Simulation summary

Calculations on the Hf3N2(11-20) surface (R3m) (film thickness 9.6 Å) with DFT-PBE yield a specific surface energy of 2.21 J m⁻². Calculations on the AlAs3GaIn(11-20) surface (P3m1) (film thickness 4.2 Å) with DFT-PBE yield a specific surface energy of 0.42 J m⁻². With DFT-PBE, we obtain for the As2K2Ni(100) surface (Cmcm) (film thickness 12.8 Å) (remark: doubtful: it includes the strain energy of another functional's geometry) a specific surface energy of 0.36 J m⁻². With DFT-PBEsol, we obtain for the (010) surface of BiSbSTe2 (Pm) (6.3 Å film) a specific surface energy of 0.45 J m⁻². Calculations on the C2HgPbTi4(11-20) surface (P-6m2) (film thickness 4.7 Å) with PET-OMAD-S (machine-learned potential) yield a specific surface energy of 2.09 J m⁻². Calculations on the As4In5P(100) surface (I-4m2) (film thickness 8.6 Å) with DFT-PBEsol yield a specific surface energy of 0.56 J m⁻². With PET-OMAD-S (machine-learned potential), we obtain for the HfMoN2(11-20) surface (P-6m2) (film thickness 7.4 Å) a specific surface energy of 1.70 J m⁻². With DFT-r2SCAN, we obtain for the HfNNbO3(100) surface (P21) (film thickness 5.0 Å) a specific surface energy of 1.35 J m⁻². Calculations on a (100)-oriented surface of HfZrO4 (hafnium zirconate) (Pmmn) (film thickness 3.5 Å) with BLYP (remark: doubtful: it includes the strain energy of another functional's geometry) yield a specific surface energy of 0.72 J m⁻². With DFT-PBEsol, we obtain for the (010) surface of TaTi2C3 (Immm) (8.8 Å film) (remark: doubtful: it includes the strain energy of another functional's geometry) a specific surface energy of 1.85 J m⁻². With DFT-r2SCAN, we obtain for the CFO3RbSr(11-20) surface (P-6m2) (film thickness 5.3 Å) a specific surface energy of 0.50 J m⁻². With PET-OMAD-S (machine-learned potential), we obtain for the GePt2Si(100) surface (Pmn21) (film thickness 3.6 Å) a specific surface energy of 1.16 J m⁻². With DFT-PBE, we obtain for the (10-10) surface of AgTiGe (P-62m) (17.5 Å film) a specific surface energy of 1.26 J m⁻². Calculations on the Hg2SeTe(11-20) surface (P3m1) (film thickness 6.6 Å) with PBE+D3(BJ) (remark: doubtful: it includes the strain energy of another functional's geometry) yield a specific surface energy of 0.25 J m⁻². Calculations on the CuNi3Pt2(001) surface (P2/m) (film thickness 6.2 Å) with DFT-PBEsol (remark: doubtful: it includes the strain energy of another functional's geometry) yield a specific surface energy of 2.17 J m⁻². Calculations on the (110) surface of CoPdNi (I4mm) (7.3 Å film) with EAM (force field) yield a specific surface energy of 1.77 J m⁻².